Simulation summary

When a Ti atom (in Br3Ti; bonded to 3 Br, and to 2 O of the surface) of the adsorbed product of the step O-H* + TiBr4 → O-TiBr3* + HBr on hydroxylated anatase TiO2(001), with 4.7 terminal OH per nm² (coverage 0.78 per nm²) is calculated with r2SCAN+rVV10 (remark: the real surface's full reconstruction is left out; the product may have lower forms), the minimum Ti–Br bond length is 2.36 Å, the maximum bond distance r_max(Ti–Br) is 2.49 Å, the shortest Ti–O bond length to the surface is 1.80 Å, the longest Ti–O bond length to the surface is 2.09 Å and the height relative to the topmost heavy atom of the surface before adsorption is 1.2 Å.

We ran DD-PBE0 on HSE06 geometries on the Ag_{Hf} defect in ordered Hf₀.₅Zr₀.₅O₂ [Pc, No. 7] (polar orthorhombic phase, Hf and Zr in alternate (001) planes, charge -2, spin 1/2, about C1 symmetry, nucleus: Zr with 7 O at 2.05 to 2.24 Å, 3.44 Å from the atom with the most spin) (remark: not checked against measurements) and found that its ⁹¹Zr quadrupole coupling constant C_Q is -19.1 MHz.

We ran r2SCAN on HSE06 geometries on a nearest-neighbor Mg_{In}–V_{P} pair in InP (charge +1, spin 1/2, about C3v symmetry, nucleus: P with 4 In at 2.55 to 2.56 Å, 6.31 Å from the atom with the most spin, mean of 6 alike) (remark: this charge is never the stable one) and found that its ∫(ρ↑ − ρ↓) dV over the atom's Voronoi cell is 0.005 electrons.

When an ordered monolayer of the phosphonic acid C6H2F5O3P (R-PO(OH)2 → RPO3H* + ½ H2, R = pentafluorophenyl) on bare Rh(111) (3.22 molecules per nm², 2 per cell) is calculated with rev-vdW-DF2 (remark: this kind of calculation missed its lab check; such changes were mostly too negative), the WF shift vs. uncoated substrate is -0.46 eV.

When C on N's site next to Si on B's site in h-BN [P63/mmc] (at the measured lattice, charge +1, spin 1/2, about Cs symmetry, nucleus: B with 3 N at 1.44 to 1.46 Å, 2.79 Å from the atom with the most spin) is calculated with r2SCAN on HSE06 geometries (remark: in a test radical the isotropic part was over 25% off the all-electron value), the isotropic component of the boron-11 hyperfine interaction is -1.95 MHz and the A_dip(¹¹B) (A∥ = A_iso + 2A_dip) is 0.56 MHz.

We ran RPBE//r2SCAN+rVV10 on the etch reaction MnCl2(s) + HI(g) → MnClI(g) + HCl(g) of bulk crystalline MnCl₂ [R-3m] (remark: only r2SCAN+rVV10 has a lab check's verdict) and found that its energy of the overall reaction per atom removed is 0.75 eV.

When MgZnO2 (Pmc21) with Cl on 6.25% of the O sites (2.6×10²¹ cm⁻³) (ordered alloy, periodic array of neutral dopants, site beside 2 Mg and 2 Zn, at the undoped r2SCAN lattice, site symmetry m, no spin-orbit coupling) is calculated with HSE06 on r2SCAN geometries (remark: not checked against measurements), the calculated E_g (undoped host) is 3.845 eV.

We ran HSE06 on r2SCAN geometries on a Zn atom (bonded to 4 O; 3.20 Å from the defect) at an O vacancy with one H 2.8 Å away (charge -1; as H on metal; the missing O was bonded to 3 In; the metals nearest to the vacant site are In at 1.4 Å, Zn at 2.0 Å, Zn at 2.4 Å, In at 2.5 Å and Zn at 3.2 Å) in indium zinc oxide (amorphous, 2 In per 1 Zn) (remark: such values missed their lab check; a learned potential made the glass; the structure isn't a minimum in HSE06; it may ionize in a larger cell; metals trap two of the electrons, and in HSE06 such forms are almost never as stable as charge +1) and found that its ⁶⁷Zn quadrupole coupling C_Q (eQV_zz/h) is 14.2 MHz.

We ran HSE06 on r2SCAN geometries on a Ga atom (bonded to 5 O; 3.47 Å from the defect) at interstitial H (charge +1; as a hydroxyl; nearest metals Ga at 2.6 Å, Ga at 2.6 Å, In at 2.7 Å, Zn at 2.8 Å and Ga at 2.8 Å) in amorphous In-Ga-Zn oxide (In:Ga:Zn = 2:3:1) (remark: such values missed their lab check; a learned potential made the glass; includes a lasting rearrangement of the glass) and found that its NQCC C_Q for Ga-71 is -15.4 MHz.

We ran r2SCAN meta-GGA on interstitial germanium near the interface of a HfO₂/SiO₂ stack on Si₀.₇₅Ge₀.₂₅(001) strained to the Si lattice (0.9 Å into the Si0.75Ge0.25 from interface 4, the lower (001) face of Si0.75Ge0.25 against SiO2, bonded to 3 O at charge +2, bonded to 2 Si at charge -1) (remark: one site in one model; its depth differs with its charge; the same calculation in HSE06 missed its lab check) and found that its effective correlation energy U (negative for negative-U behavior), charge state +1 is -0.39 eV.

We ran ωB97M-V without VV10//ωB97X-D3(BJ) on gaseous ScCl2(NEt2) (name: dichloro(diethylamido)scandium) (remark: not checked against measurements) and found that its mean electronic polarisability at zero frequency is 17.9 Å^3.

We ran RPBE on a single Cu adatom on Au(111) with both in-plane lattice constants reduced by 1.5% (remark: the same calculation in r2SCAN+rVV10 missed its lab check on metal adatoms) and found that its E_ad, free-atom reference (negative for exothermic adsorption) is -2.110 eV.

We ran r2SCAN ΔSCF on HSE06 geometries on an N atom (bonded to 4 Si at 1.79 to 1.93 Å; 4.4 Å from the defect's centre; 0.6 Å into the amorphous Si2N2O from the interface) at an N vacancy (charge +1; 3.2 Å into the amorphous Si2N2O from the interface) in a stack of Si₂N₂O film on the Si(001) substrate (remark: atoms' shifts narrowly missed their lab check; one small model of the interface) and found that its N 1s XPS peak shift toward higher binding energy from the average position inside the amorphous Si₂N₂O before the defect is introduced is 1.40 eV.

When the reaction Rh(CH2CHCH2)(CO)2* → Rh(CH2CCH2)(CO)2* + H* on Si-terminated MnP-type RhSi(011) (axes b < a < c) precovered with 7.6 CH3 per nm² (1.58 nm² cell) is calculated with optB88-vdW//rev-vdW-DF2 (remark: the same calculation in rev-vdW-DF2 missed its lab check on clean surfaces' barriers; the barrier may be far too high, as the path may not begin at the reactant's lowest pose; the layer rearranges into a higher form than its reference, and a lower one may exist; the search may have missed a lower arrangement of the layer; the barrier may be too low, as DFT didn't follow the whole path), the E_TS relative to the gas-phase reactant is 1.42 eV and the ΔE_TS relative to the clean surface (gas-phase reference for both) is 2.34 eV.

When an O atom (neighbours Ga at 1.91 Å (which has 5 O), In at 2.13 Å (5 O), In at 2.16 Å (6 O)) in amorphous In-Ga-Zn oxide (In:Ga:Zn = 1:4:1) (defect-free, quenched sample 4, 1 eV broadening, energy scale calibrated to ZnO's measured peak) is calculated with r2SCAN with half a core hole (remark: such values missed their lab check; a learned potential made the glass), the O K-edge XANES onset energy at σ = 0.25 Mb is 531.25 eV, the O K-edge XAS centroid (528–548 eV) is 538.87 eV, the O K-edge XAS peak position (1st of 3 peaks) is 533.0 eV, the O K-edge photoabsorption peak location (no. 2 of 3) is 540.8 eV and the energy of the 3rd of 3 absorption maxima at the oxygen K edge is 543.2 eV.

When an Ni atom inserted into amorphous GeSe (Fermi level at mid-gap) is calculated with r2SCAN+rVV10 on r2SCAN geometries (remark: not checked against measurements; a learned potential made the glass), the stable charge state q is 0.00 e.